First-principles data

monoclinic gallia, beryllium–aluminum complex (Be$_\text{Ga}$–Al$_\text{Ga}$), charge +1, spin 1, on the Ga site with 4 O at a mean 1.84 Å and the Ga site with 6 O at a mean 2.00 Å, about C1 symmetry, nucleus: Ga with 6 O at 1.92 to 2.16 Å, 2.16 Å from the atom with the most spin / HSE06 (remark: the isotropic part lacks core polarization) / Fermi contact term for ⁶⁹Ga -18.7 MHz / ⁶⁹Ga anisotropic hyperfine parameter b (A∥ = a + 2b) -0.40 MHz
the reaction CH2CH(O)CCH* + O* → CHCCH(CH)O* + OH* on Ir(100) / RPBE//rev-vdW-DF2 / E$_a$ relative to separately adsorbed reactants 1.15 eV
SiO$_2$(101) (α-cristobalite, 4.9 single silanols/nm²), band of the bend of OH bonded to Si (the highest in wavenumber of 3 such; one mode per cell) at the reacting site after the step O-H* + Si(nPr)(OMe)3 → O-Si(OMe)3* + C3H8, supercell cross-section 1.6 nm² / PBEsol (remark: not checked against measurements; the product may have lower forms; rough, from few k-points) / infrared intensity per cell, sum of the two in-plane polarizations 48 km/mol
amorphous indium-zinc oxide (1:5 In:Zn), O atom (bonded to 4 Zn at 1.92 to 1.99 Å), quenched, defect-free, sample ID 4 / HSE06 on r2SCAN geometries (remark: such values missed their lab check; a learned potential made the glass) / ¹⁷O C_Q 2.52 MHz
V_As close to the interface of Al$_2$O$_3$ and As-terminated GaAs(001), 3.6 Å into the GaAs from interface 1, the upper As-terminated (001) face of GaAs against Al2O3, at a site bonded to 4 Ga / HSE06 (remark: one site in one model; one charge is only metastable; the defect moves or rebonds away from this site; not converged with the cell's size; this method missed its lab check; includes rebonding) / vertical charge transition level above the GaAs VBM (charge -2 → -1) 0.17 eV / relaxation energy after the vertical transition from charge -2 to -1 1.09 eV / ΔQ between the relaxed geometries of charge states -1 and -2 34.3 amu^½ Å
clean (100)-oriented silver surface, recoil ejection of Ag from the surface, outermost Ag pushed directly away from the surface along its normal, 8 Ag-Ag bonds holding it, 1.33 nm² cell at 0 K / r2SCAN+rVV10 on r2SCAN geometries (remark: the same calculation in r2SCAN missed its lab check on differences between elements' cohesive energies) / neutral Ag removal energy at frozen geometry 3.71 eV
pristine (0001) surface of hexagonal La$_2$O$_3$, ordered monolayer of the thiol C4H10S (R-SH → RS* + H*, R = butyl, H* on a surface anion), coverage 2.99 molecules nm⁻², 2 per surface cell / optB88-vdW on rev-vdW-DF2 geometries (remark: this kind of calculation missed its lab check; such changes were mostly too negative; includes a rearrangement of the surface) / vacuum level shift ΔE$_{vac}$ on coating, excluding band bending -0.41 eV
m-hafnium dioxide, hydrogen–tin complex (H$_\text{i}$–Sn$_\text{Hf}$), spin-polarized, total moment 1 μB at charge state 0 and 0 μB at charge state -1, not the lowest-energy structure but a metastable one at charge state -1 / DD-r2SCAN (remark: one charge is never the lowest (negative U); such barriers missed their lab check, and real ones can be far lower) / E$_b$,n (classical, CC diagram, q = 0 before capture) 0.17 eV / Marcus barrier height for electron trapping at the defect with charge 0 0.11 eV
CuAl2 (I4/mcm), C16 structure, in tension along [001], other stresses relaxed / r2SCAN / deformation energy ΔE at 7.5% strain in tension 32.0 meV atom⁻¹
gas-phase dissociation Pt(OH)(dmap)⁺ → Pt(dmap) + OH⁺, dmap: 1-dimethylamino-2-propoxo / ωB97M-V//ωB97X-D3(BJ) (remark: not checked against measurements) / dissociation energy at 0 K 9.69 eV
amorphous Ga-Zn oxide (Ga:Zn = 2:1), Ga atom (bonded to 6 O; 3.63 Å from the defect) at an O vacancy (charge 0; the missing O was bonded to 2 Ga and 2 Zn; nearest metals Ga at 1.6 Å, Ga at 1.8 Å, Zn at 2.5 Å, Zn at 2.6 Å and Zn at 2.8 Å) / r2SCAN (remark: not checked against measurements; a learned potential made the glass; with the core hole its sign may differ) / initial-state Ga 1s core-level binding energy shift relative to the Ga average in the defect-free film -0.51 eV / change in the atom's initial-state Ga 1s binding energy on introducing the defect -0.06 eV
BN (F-43m), S on N's site next to a vacancy of B, charge +1, spin 1/2, about Cs symmetry, nucleus: N with 3 B at 1.53 to 1.56 Å, 2.86 Å from the atom with the most spin / HSE06 (remark: may be spin-contaminated) / isotropic hyperfine parameter A$_{iso}$ of ¹⁴N -52.2 MHz / ¹⁴N anisotropic hyperfine constant b (A∥ = a + 2b) -29.5 MHz / ¹⁴N nuclear quadrupole coupling constant 2.53 MHz / η 0.08 / Voronoi spin population of the atom -0.526 electrons / site-projected net spin of s character (PAW sphere) -0.025 electrons